Computed values

* K2AlInTe4 in I-42m: DFT-LDA theoretical band gap 1.22 eV
* InAlPSb in Pmm2: DFT (PBEsol) theoretical band gap 0.25 eV
* Ti2MoAu in Ama2: BEEF-vdW theoretical band gap 0.00 eV
* Mg4NbPN6 in Cm: RS-DDH theoretical band gap 4.02 eV
* inverse Heusler Mn2FeAl, in the Mn2FeGa lattice: HSE06 hybrid DFT theoretical band gap 0.00 eV
* cubic LaAlO3 in Pm-3m: PBE0 theoretical band gap 5.60 eV; vs expt.: LaAlO3 (perovskite, R-3c): band gap = 5.6 eV
* AuAgAl2 in P4/mmm: HSE06 hybrid DFT theoretical band gap 0.00 eV
* InVO4 in Cmcm: HSE06 hybrid DFT theoretical band gap 4.71 eV